compound  space group  system  method  remark  result
TiCl4 adsorbed on Al-terminated Al3Ti(110) precovered with 7.1 CH3 per nm²  -  1.4 nm² cell  RPBE//rev-vdW-DF2  the same calculation in rev-vdW-DF2 missed its lab check on clean surfaces; the layer has a lower arrangement that the search missed; the layer is metastable; it binds differently on the clean surface  ΔΔE_ads vs. clean surface (positive = weaker binding) 1.22 eV
amorphous SiO2 with 4.1 × 10¹⁴ F atoms/cm²  -  etch step (*O)SiF3 + HF(g) → *OH + SiF4(g) (HF breaking the last Si-O back bond; once the site has reacted with 2 HF), at the Si that starts bonded to F at 1.56, F at 1.57, F at 1.57 and O at 1.60 Å, whose 1.60 Å bond breaks, 1.45 nm² cell  HSE06-D3(BJ)//r2SCAN+rVV10  one edge is a state of the slab's back; one patch of a glass that a learned potential made; one site of one small amorphous model; the surface is metastable, as it has a lower form  slab LUMO energy vs. vacuum after reaction, with any gas-phase product removed -1.82 eV
clean (001) face of ZrO2 in the monoclinic phase  -  Cl atom (bonded to Zr of the surface) of reacted MoO2Cl2 (split into ClMoO2 (on O and Zr) and Cl (on Zr)), coverage 0.93 per nm²  PBEsol ΔSCF on r2SCAN+rVV10 geometries  its lab check passed, but had no case like this; the surface is metastable, as it has a lower form; other products may be lower  binding energy Eb of the chlorine 2p3/2 level with respect to the vacuum level of the surface without adsorbates (calibrated to one measured line) 203.30 eV
(CH3)3CNH2* → CH3C(CH2)(CH3)NH2* + H* on Rh(111) already carrying 9.9 × 10¹⁴ F adatoms/cm²  -  1.01 nm² cell  RPBE//rev-vdW-DF2  any barrier to entering the layer is left out  Ea,app (from the gas-phase reactant) 0.13 eV
gas-phase ligand exchange Ir(EtCp)(CO)2 + Al(CH3)3 → Ir(CH3)(CO)2 + Al(EtCp)(CH3)2  -  -  ωB97M-V//ωB97X-D3(BJ)  -  κ_Eck at 100 °C for the highest-lying TS 1; κ_Eck at 200 °C for the highest-lying TS 1; κ_Eck at 300 °C for the highest-lying TS 1; κ_Eck at 400 °C for the highest-lying TS 1
amorphous Ga-Zn mixed oxide with a molar Ga-to-Zn ratio of 5:1  -  O atom (bonded to 3 Ga; 2.74 Å from the defect) at an O vacancy holding two H (charge +2; as one H on metal and a hydroxyl; the missing O was bonded to 3 Ga; nearest metals Ga at 1.8 Å, Ga at 1.8 Å, Ga at 2.5 Å, Ga at 3.3 Å and Ga at 3.4 Å)  LAK on r2SCAN geometries  such values missed their lab check; a learned potential made the glass  ¹⁷O quadrupolar coupling constant C_Q 4.92 MHz
CoSi2(111) (Si/Co/Si trilayer termination) + 0.9 Br/nm² (adsorbed on the bare surface)  -  reaction Br(g) → Br(surface), 1.10 nm² cell  r2SCAN+rVV10  not checked against measurements  average ΔE of reaction over the coverage range from zero to the present coverage -3.06 eV
gaseous Cr(CO)4(CNMe)  -  name: tetracarbonyl(methyl isocyanide)chromium  r2SCAN-D4//ωB97X-D3(BJ)  not checked against measurements  adiabatic electron affinity (EA_a) 1.92 eV; first VDE of the corresponding monoanion 2.32 eV
HfZrO4  Pc, No. 7  (Si(Hf)–Si(Hf)) defect complex, polar orthorhombic phase, Hf and Zr in alternate (001) planes, charge -1, spin 1/2, about C1 symmetry  r2SCAN on HSE06 geometries  this charge is never the stable one  total hafnium spin population 0.13 electrons; total oxygen spin population 0.27 electrons; total silicon spin population 0.00 electrons; total zirconium spin population 0.60 electrons
amorphous In-Ga oxide (In:Ga = 1:5)  -  Ga atom (neighbours O at 1.80, 1.84, 1.84 and 1.85 Å; nearest metal Ga at 2.90 Å; 2.68 Å from the defect) at an O vacancy (charge +2; the missing O was bonded to 3 Ga; nearest metals Ga at 2.1 Å, Ga at 2.3 Å, Ga at 2.7 Å, Ga at 2.7 Å and Ga at 3.8 Å)  HSE06 ΔSCF on r2SCAN geometries  not checked against measurements; a learned potential made the glass; without the cell's charged background, about 0.2 eV higher per unit of positive charge  core-electron binding energy shift ΔCEBE of Ga 2p from the Ga mean in the defect-free film 0.39 eV
clean C54-TiSi2(001) slab  -  Hf atom (in C6H18HfN3; bonded to 3 N, and to 2 Si of the surface) of reacted HfCp(NMe2)3 (split into C6H18HfN3 (on Si and Ti) and C5H5 (on Ti)), coverage 0.64 per nm²  RPBE ΔSCF on r2SCAN+rVV10 geometries  not checked against measurements; the thin slab distorts; the surface is metastable, as it has a lower form; other products may be lower; less sure for a transition metal in a compound  core-level Hf 4f7/2 binding-energy shift (relative to Hf bonded to 3 N and 5 C in gaseous HfCp(NMe2)3, after adding the adsorbate-free surface's work function) -1.80 eV
SiC  P63mc, No. 186  6H polytype, in shear on (10-10) along [-12-10], other stresses relaxed  r2SCAN  not checked against measurements  engineering shear strain γ at the ideal shear strength 28 %
Si(100)-(2×1):F with F–Si–Si–F dimers  -  Cl atom (bonded to Ta; Cl-Ta 2.23 Å) of intact adsorbed TaCl5, coverage 0.85 per nm²  PBEsol ΔSCF on r2SCAN+rVV10 geometries  its lab check passed, but had no case like this; less sure, as electrons probably drifted into a level that the hole pulls down  binding energy Eb of the chlorine 2p3/2 level with respect to the vacuum level of the surface without adsorbates (calibrated to one measured line) 205.63 eV
OH-covered monoclinic HfO2(-111) (2.3 terminal OH nm⁻², 2.3 bridging OH nm⁻²)  -  band of the bend of OH bonded to two Hf (the highest in wavenumber of 4 such; one mode per cell) at the reacting site after the step O-HfCl3* + H2O → O-HfCl2(OH)* + HCl (earlier: HfCl4 binds at O-H and loses Cl as HCl), 1.3 nm² cell  rev-vdW-DF2  such values missed their lab check in r2SCAN+rVV10; the product may have lower forms  harmonic normal-mode frequency 802 1/cm
hexagonal La2O3  -  vanadium dopant on a lanthanum site, net spin 2 μB at charge 0 and 3 μB at charge -1  HSE06  one vibration describes it poorly; from an extrapolated curve; such barriers missed their lab check, and real ones can be far lower  electron capture barrier Eb (classical, CCD, initial charge state q = 0) 0.09 eV; Marcus barrier for electron capture in charge state 0 0.10 eV
perovskite-type SrZrO3 in which gallium replaces 1 of the zirconium atoms and fluorine replaces 1 of the oxygen atoms in 8 formula units  -  lowest arrangement found, stress-free, space group P1  r2SCAN+rVV10  not checked against measurements  greatest distance of any O atom from its ideal site 0.50 Å; greatest distance of any F atom from its ideal site 0.38 Å
La/Nb co-substituted ZrO2 (monoclinic, P21/c) with cation fractions of 6.25% and 6.25%, respectively  -  clamped to the polar phase's (001) plane at 0% biaxial strain, in its own lowest orientation, one quasi-random Zr28La2Nb2O64 cell  r2SCAN+rVV10  -  mean bond length at La sites 2.356 Å
breaking of the Zr-O bond in a cluster model of ZrO2, Zr(OH)F2-OZr(OH)3, on reaction with OH⁻ in the aqueous phase  -  3 further explicit waters, etchant at 1 mol/L, hydrolysis  r2SCAN-D4/SMD//B3LYP-D4  this method missed its lab check; the metal has fewer neighbors than in many solids, so may react far more easily than its film; the metal may hold too few waters; ωB97M-V's barriers on metals are below measured ones; forms with a further bridge, which can be much lower, were left out  Gibbs free energy barrier at 25 °C (largest rise from the reactants or any preceding minimum) 53.9 kJ/mol; base-10 logarithm of the per-bond Eyring rate in s⁻¹ at 25 °C and an etchant concentration of 1 mol L⁻¹ 3.4
gaseous SiMe3(CH2tBu)  -  name: trimethyl(neopentyl)silane  binary-encounter-Bethe (BEB) theory on G0W0 levels//ωB97X-D3(BJ)  not checked against measurements  total electron-impact ionization cross section at 12 eV 0.651 Å²; total electron-impact ionization cross section at 15 eV 3.43 Å²; total electron-impact ionization cross section at 20 eV 10.2 Å²; total electron-impact ionization cross section at 30 eV 19.7 Å²; total electron-impact ionization cross section at 50 eV 26.9 Å²; total electron-impact ionization cross section at 70 eV 28.1 Å²
F interstitial near the amorphous SiO2/amorphous InGaZnO4 interface  -  1.7 Å into the amorphous InGaZnO4 from interface 2, bonded to 1 Ga + 1 Zn at charge +1, bonded to 1 In + 1 Zn at charge -1, Fermi level at the VBM of amorphous InGaZnO4, against F2 molecules  r2SCAN  one site in one model; includes a wider rearrangement of the stack; the defect moves or rebonds away from this site; not checked against measurements  ΔEf, charge state +1 -1.23 eV
the reaction Mo((CH3)3CN)2(N(CH3)2)2* → Mo(CH3C(CH2)(CH3)N)((CH3)3CN)(N(CH3)2)2* + H* on Mo(321) precovered with 16.2 B per nm²  -  1.67 nm² cell  RPBE//rev-vdW-DF2  the barrier may be far too high, as the path may not begin at the reactant's lowest pose; the clean surface was searched harder than the layer  ETS(covered) − ETS(clean), both relative to the gas phase 0.71 eV
gaseous PFBr2  -  name: dibromofluorophosphine  G0W0@ωB97X-D3(BJ)//ωB97X-D3(BJ)  -  electron binding energy of occupied level 1, numbered downward from the highest with degenerate levels taken together 10.4 eV; electron binding energy of occupied level 2, numbered downward from the highest with degenerate levels taken together 10.9 eV; electron binding energy of occupied level 3, numbered downward from the highest with degenerate levels taken together 11.3 eV; electron binding energy of occupied level 4, numbered downward from the highest with degenerate levels taken together 11.9 eV; electron binding energy of occupied level 5, numbered downward from the highest with degenerate levels taken together 12.7 eV; electron binding energy of occupied level 6, numbered downward from the highest with degenerate levels taken together 13.6 eV
reaction Ru(hfac)2(CO)2* → Ru(CF3C(O)CC(CF3)O)(hfac)(CO)2* + H* on Ru(0001) precovered with 13.2 Al per nm²  -  1.59 nm² cell, hfac: hexafluoroacetylacetonate  harmonic transition-state theory on RPBE//rev-vdW-DF2  the surface itself rearranges; an adsorbed state may be short-lived; the barrier may be too high, as the path starts above the reactants' lowest state; the layer rearranges into a higher form than its reference, and a lower one may exist; the search may have missed a lower arrangement of the layer; may be too fast, as any rise to the separated fragments isn't counted  log10 k_fwd (s⁻¹) at 200 °C -6.1; log10 k_fwd (s⁻¹) at 300 °C -2.8; log10 k_fwd (s⁻¹) at 400 °C -0.5
amorphous Ga-Zn mixed oxide with a molar Ga-to-Zn ratio of 2:1  -  O atom (bonded to 2 Ga and 2 Zn; 2.70 Å from the defect) at an O vacancy holding two H (charge 0; as two H on metals; the missing O was bonded to 2 Ga and 1 Zn; nearest metals Ga at 1.7 Å, Ga at 1.9 Å, Zn at 2.0 Å, Zn at 3.0 Å and Ga at 3.1 Å)  r2SCAN  not checked against measurements; a learned potential made the glass; with the core hole its sign may differ  ΔEB(O 1s, initial state) with respect to the pristine-film O average 0.10 eV; initial-state O 1s core-level binding energy shift relative to the same atom in the defect-free structure 0.13 eV